Simulation summary

Formula; Symmetry; System; Theory; Remark; Result
L10 PdNi; P4/mmm; (110) surface, 9.4 Å film; r2SCAN; doubtful: it includes the strain energy of another functional's geometry; surface energy γ 1.92 J/m²
vulcanite CuTe; Pmmn; 2D form, 1 layer; LDA; doubtful: it includes the strain energy of another functional's geometry; formation energy 0.01 eV/atom
Ga3PSb2; P3m1; neutral Ga_{Sb} (site 2 of 2), 24-atom cell, from the pure elements; PBE; doubtful: it includes the strain energy of another functional's geometry; E_form 0.78 eV
ordered Hf0.5Ti0.5Si2; Amm2; (010)-oriented surface, 7.2 Å film; WC; -; average DOS within approximately ±0.2 eV of the Fermi level 0.711 states/eV per atom